Simulation summary

r2SCAN+rVV10 predicts that KGeI$_{2}$Cl in P2$_{1}$/m, No. 11 has an average volume of potassium atoms by Bader partitioning of 22.8 Å^3, an average volume of germanium atoms by Bader partitioning of 20.7 Å^3, an average volume of iodine atoms by Bader partitioning of 51.4 Å^3 and an average volume of chlorine atoms by Bader partitioning of 35.6 Å^3.

r2SCAN+rVV10 gives CuMnTe4 in P21/c an average volume of copper atoms by Bader partitioning of 14.0 Å^3, an average volume of manganese atoms by Bader partitioning of 13.6 Å^3 and an average volume of tellurium atoms by Bader partitioning of 31.2 Å^3.

DFT-r2SCAN gives CrNi$_{7}$ in Fm$\bar{3}$m, No. 225 an average volume of chromium atoms by Bader partitioning of 9.6 Å^3 and an average volume of nickel atoms by Bader partitioning of 11.0 Å^3.

DFT-r2SCAN gives SrLa$_{3}$Ru in Pm$\bar{3}$m, No. 221 an average volume of strontium atoms by Bader partitioning of 30.0 Å^3, an average volume of lanthanum atoms by Bader partitioning of 40.5 Å^3 and an average volume of ruthenium atoms by Bader partitioning of 35.2 Å^3.

r2SCAN+U predicts that MnP4O11 in P21/c has an average volume of manganese atoms by Bader partitioning of 10.1 Å^3, an average volume of phosphorus atoms by Bader partitioning of 3.0 Å^3 and an average volume of oxygen atoms by Bader partitioning of 16.9 Å^3.

DFT-r2SCAN gives La$_{2}$Au$_{6}$Si$_{3}$ in P$\bar{6}$2m, No. 189 an average volume of lanthanum atoms by Bader partitioning of 21.1 Å^3, an average volume of gold atoms by Bader partitioning of 23.6 Å^3 and an average volume of silicon atoms by Bader partitioning of 14.1 Å^3.

DFT-r2SCAN gives Sc$_{3}$Ru$_{3}$Ga$_{2}$B in P$\bar{6}$2m, No. 189 an average volume of scandium atoms by Bader partitioning of 10.0 Å^3, an average volume of ruthenium atoms by Bader partitioning of 19.4 Å^3, an average volume of gallium atoms by Bader partitioning of 18.9 Å^3 and an average volume of boron atoms by Bader partitioning of 8.8 Å^3.

DFT-r2SCAN gives RhAgZn$_{4}$ in C2/m, No. 12 an average volume of rhodium atoms by Bader partitioning of 17.3 Å^3, an average volume of silver atoms by Bader partitioning of 17.4 Å^3 and an average volume of zinc atoms by Bader partitioning of 12.7 Å^3.